Simulation summary

InAlP₂ (P-4m2), palladium-on-aluminum substitution; DD-RSH-CAM; zero-phonon line energy E_ZPL for capture of an electron by the defect with charge 0 1.55 eV; relaxation energy for electron capture in charge state 0 0.18 eV; mean energy of the phonons coupled to electron capture by a center of charge 0 36 meV; classical barrier for electron capture by multiphonon emission at a center of charge 0 2.59 eV; emission peak energy for radiative electron capture in charge state 0 1.37 eV; emission FWHM at 300 K for electron capture in charge state 0 0.24 eV
silicon carbodiimide nitride (Aea2), palladium-on-carbon substitution; r2SCAN with HSE06 band edges; zero-phonon line energy E_ZPL for capture of an electron by the defect with charge 0 3.07 eV; relaxation energy for electron capture in charge state 0 0.91 eV; mean energy of the phonons coupled to electron capture by a center of charge 0 75 meV; classical barrier for electron capture by multiphonon emission at a center of charge 0 1.28 eV; emission FWHM at 300 K for electron capture in charge state 0 0.65 eV
Ge4SeS3 (P-1), Ti on Ge's site, an ordered alloy, on the 2i site with 3 S neighbours at a mean 2.44 Å; HSE06 (remark: this method missed its lab check on levels); zero-phonon line energy E_ZPL for capture of an electron by the defect with charge +1 0.99 eV; relaxation energy for electron capture in charge state +1 0.22 eV; mean energy of the phonons coupled to electron capture by a center of charge +1 34 meV; Huang–Rhys factor (lower bound) for electron capture in the +1 charge state 6.4; classical barrier for electron capture by multiphonon emission at a center of charge +1 0.70 eV; emission peak energy for radiative electron capture in charge state +1 0.78 eV
diamond cubic silicon (Fd-3m), substitutional calcium impurity; DD-RSH-CAM (remark: a charge may not be stable; not converged with the cell's size); ZPL energy for hole capture by the -1 charge state 0.59 eV
sphalerite-type cadmium telluride, tantalum-on-cadmium substitution; HSE06; zero-phonon line energy E_ZPL for capture of an electron by the defect with charge +2 1.17 eV; relaxation energy for electron capture in charge state +2 0.21 eV; mean energy of the phonons coupled to electron capture by a center of charge +2 16 meV; Huang–Rhys factor (lower bound) for electron capture in the +2 charge state 13.0; classical barrier for electron capture by multiphonon emission at a center of charge +2 1.10 eV; emission peak energy for radiative electron capture in charge state +2 0.96 eV
InAl₃P₄ (P-43m), iron-on-indium substitution, an ordered alloy; HSE06 (remark: this method missed its lab check on levels); zero-phonon line energy E_ZPL for capture of an electron by the defect with charge 0 1.39 eV; relaxation energy for electron capture in charge state 0 0.15 eV; mean energy of the phonons coupled to electron capture by a center of charge 0 46 meV; Huang–Rhys factor (lower bound) for electron capture in the 0 charge state 3.3; classical barrier for electron capture by multiphonon emission at a center of charge 0 2.52 eV; emission peak energy for radiative electron capture in charge state 0 1.23 eV
rutile magnesium fluoride (P4₂/mnm), iridium-on-magnesium substitution; HSE06; ZPL energy for hole capture by the 0 charge state 5.76 eV; relaxation energy E_rel (hole capture, initial charge 0) 2.51 eV; mean energy of the phonons coupled to hole capture by a centre of charge 0 50 meV; Huang–Rhys factor (lower bound) for hole capture in the 0 charge state 49.7; classical activation barrier to radiationless hole capture at a centre of charge 0 1.06 eV; photoluminescence peak energy for radiative recombination of a valence-band hole with the defect in charge state 0 3.25 eV
antimonselite (antimony triselenide), interstitial nitrogen atom; r2SCAN+rVV10 with HSE06 band edges (remark: a lower state may be missing); zero-phonon line energy E_ZPL for capture of an electron by the defect with charge +3 0.95 eV
InAl3As4 (P-43m), interstitial N, an ordered alloy; DD-RSH-CAM (remark: a lower state may be missing; this method missed its lab check on levels); zero-phonon line energy E_ZPL for capture of an electron by the defect with charge 0 1.19 eV; relaxation energy for electron capture in charge state 0 0.48 eV; mean energy of the phonons coupled to electron capture by a center of charge 0 38 meV; Huang–Rhys factor (lower bound) for electron capture in the 0 charge state 12.5; classical barrier for electron capture by multiphonon emission at a center of charge 0 0.27 eV; emission peak energy for radiative electron capture in charge state 0 0.72 eV
ZrSiO4 (I41/amd), Ta on Zr's site; DD-RSH-CAM (remark: this method missed its lab check on levels); ZPL energy for hole capture by the 0 charge state 5.51 eV; relaxation energy E_rel (hole capture, initial charge 0) 1.00 eV; mean energy of the phonons coupled to hole capture by a centre of charge 0 96 meV; Huang–Rhys factor (lower bound) for hole capture in the 0 charge state 10.4; classical activation barrier to radiationless hole capture at a centre of charge 0 5.07 eV; photoluminescence peak energy for radiative recombination of a valence-band hole with the defect in charge state 0 4.51 eV
galena (PbS) (Fm-3m), interstitial B; r2SCAN+rVV10 with HSE06 band edges (remark: a lower state may be missing; this method missed its lab check on levels); ZPL energy for hole capture by the +1 charge state 0.61 eV; relaxation energy E_rel (hole capture, initial charge +1) 0.25 eV; mean energy of the phonons coupled to hole capture by a centre of charge +1 42 meV; classical activation barrier to radiationless hole capture at a centre of charge +1 0.14 eV; emission FWHM at 300 K for hole capture in charge state +1 0.29 eV
tetragonal perovskite BTO, scandium-on-barium substitution; DD-RSH-CAM (remark: the perfect host is probably unstable at 0 K; this method missed its lab check on levels); ZPL energy for hole capture by the 0 charge state 3.68 eV; relaxation energy E_rel (hole capture, initial charge 0) 1.16 eV; mean energy of the phonons coupled to hole capture by a centre of charge 0 84 meV; Huang–Rhys factor (lower bound) for hole capture in the 0 charge state 13.7; classical activation barrier to radiationless hole capture at a centre of charge 0 1.38 eV; photoluminescence peak energy for radiative recombination of a valence-band hole with the defect in charge state 0 2.52 eV
CuAu-I GaAlAs₂, interstitial palladium atom, an ordered alloy; DD-RSH-CAM (remark: a lower state may be missing; this method missed its lab check on levels); zero-phonon line energy E_ZPL for capture of an electron by the defect with charge +1 1.84 eV; relaxation energy for electron capture in charge state +1 0.23 eV; emission peak energy for radiative electron capture in charge state +1 1.61 eV; emission FWHM at 300 K for electron capture in charge state +1 0.27 eV
2H-molybdenum diselenide, scandium-on-molybdenum substitution; HSE06 (remark: not checked against measurements); zero-phonon line energy E_ZPL for capture of an electron by the defect with charge 0 1.13 eV; relaxation energy for electron capture in charge state 0 0.04 eV; emission peak energy for radiative electron capture in charge state 0 1.09 eV; emission FWHM at 300 K for electron capture in charge state 0 0.10 eV
ceria (CeO2) (Fm-3m), Bi on Ce's site; r2SCAN with HSE06 band edges (remark: this method missed its lab check on levels); zero-phonon line energy E_ZPL for capture of an electron by the defect with charge +1 2.19 eV; relaxation energy for electron capture in charge state +1 0.53 eV; mean energy of the phonons coupled to electron capture by a center of charge +1 56 meV; Huang–Rhys factor (lower bound) for electron capture in the +1 charge state 9.5; classical barrier for electron capture by multiphonon emission at a center of charge +1 1.30 eV; emission FWHM at 300 K for electron capture in charge state +1 0.46 eV
rhombohedral LaAlO3 (R-3c), In on La's site; r2SCAN with HSE06 band edges; ZPL energy for hole capture by the -2 charge state 3.54 eV; relaxation energy E_rel (hole capture, initial charge -2) 0.91 eV; mean energy of the phonons coupled to hole capture by a centre of charge -2 60 meV; Huang–Rhys factor (lower bound) for hole capture in the -2 charge state 15.1; classical activation barrier to radiationless hole capture at a centre of charge -2 1.89 eV; emission FWHM at 300 K for hole capture in charge state -2 0.61 eV
Al₂SbAs (P-4m2), boron-on-antimony substitution, an ordered alloy; DD-RSH-CAM (remark: not converged with the cell's size; may be too deep); zero-phonon line energy E_ZPL for capture of an electron by the defect with charge -1 0.84 eV; relaxation energy for electron capture in charge state -1 0.33 eV; mean energy of the phonons coupled to electron capture by a center of charge -1 43 meV; Huang–Rhys factor (lower bound) for electron capture in the -1 charge state 7.6; classical barrier for electron capture by multiphonon emission at a center of charge -1 0.20 eV; emission peak energy for radiative electron capture in charge state -1 0.51 eV
Al₈SbAs₇ (F-43m), interstitial carbon atom, an ordered alloy; DD-RSH-CAM (remark: a lower state may be missing; this method missed its lab check on levels); zero-phonon line energy E_ZPL for capture of an electron by the defect with charge +1 1.39 eV; relaxation energy for electron capture in charge state +1 0.40 eV; mean energy of the phonons coupled to electron capture by a center of charge +1 28 meV; Huang–Rhys factor (lower bound) for electron capture in the +1 charge state 14.2; classical barrier for electron capture by multiphonon emission at a center of charge +1 0.63 eV; emission peak energy for radiative electron capture in charge state +1 1.00 eV
Aurivillius-phase SrBi2Ta2O9 (Cmc21), Mn on Bi's site; r2SCAN with HSE06 band edges (remark: this method missed its lab check on levels); zero-phonon line energy E_ZPL for capture of an electron by the defect with charge +1 2.27 eV; relaxation energy for electron capture in charge state +1 1.42 eV; mean energy of the phonons coupled to electron capture by a center of charge +1 68 meV; classical barrier for electron capture by multiphonon emission at a center of charge +1 0.13 eV; emission FWHM at 300 K for electron capture in charge state +1 0.79 eV
YAl₃N₄ (Cm), lithium-on-aluminum substitution, an ordered alloy, on the 2a site with 4 N neighbours at a mean 1.95 Å; r2SCAN with HSE06 band edges; zero-phonon line energy E_ZPL for capture of an electron by the defect with charge 0 1.94 eV; relaxation energy for electron capture in charge state 0 2.31 eV; mean energy of the phonons coupled to electron capture by a center of charge 0 28 meV; Huang–Rhys factor (lower bound) for electron capture in the 0 charge state 81.2; classical barrier for electron capture by multiphonon emission at a center of charge 0 0.02 eV
wurtzite beryllia (P6₃mc), interstitial argon atom; r2SCAN with HSE06 band edges (remark: the carriers may be the host's own; a lower state may be missing; an unsure finite-size correction; the guest may have taken a host atom's site); zero-phonon line energy E_ZPL for capture of an electron by the defect with charge +2 5.76 eV; relaxation energy for electron capture in charge state +2 4.10 eV; mean energy of the phonons coupled to electron capture by a center of charge +2 144 meV; Huang–Rhys factor (lower bound) for electron capture in the +2 charge state 28.5; classical barrier for electron capture by multiphonon emission at a center of charge +2 0.17 eV
c-boron arsenide, interstitial manganese atom; HSE06 (remark: a lower state may be missing; this method missed its lab check on levels); ZPL energy for hole capture by the 0 charge state 1.03 eV; relaxation energy E_rel (hole capture, initial charge 0) 0.08 eV; photoluminescence peak energy for radiative recombination of a valence-band hole with the defect in charge state 0 0.95 eV; emission FWHM at 300 K for hole capture in charge state 0 0.15 eV
4H-silicon carbide (P6₃mc), interstitial arsenic atom; DD-RSH-CAM (remark: a lower state may be missing; the guest may have taken a host atom's site; this method missed its lab check on levels); zero-phonon line energy E_ZPL for capture of an electron by the defect with charge +2 2.10 eV; relaxation energy for electron capture in charge state +2 0.43 eV; mean energy of the phonons coupled to electron capture by a center of charge +2 118 meV; Huang–Rhys factor (lower bound) for electron capture in the +2 charge state 3.6; classical barrier for electron capture by multiphonon emission at a center of charge +2 1.63 eV; emission peak energy for radiative electron capture in charge state +2 1.67 eV
tungsten(VI) oxide (P2₁/c), interstitial ruthenium atom; DD-RSH-CAM (remark: a lower state may be missing; a less sure level; this method missed its lab check on levels); zero-phonon line energy E_ZPL for capture of an electron by the defect with charge +5 2.12 eV; relaxation energy for electron capture in charge state +5 0.81 eV; mean energy of the phonons coupled to electron capture by a center of charge +5 74 meV; Huang–Rhys factor (lower bound) for electron capture in the +5 charge state 10.9; classical barrier for electron capture by multiphonon emission at a center of charge +5 0.53 eV; emission peak energy for radiative electron capture in charge state +5 1.31 eV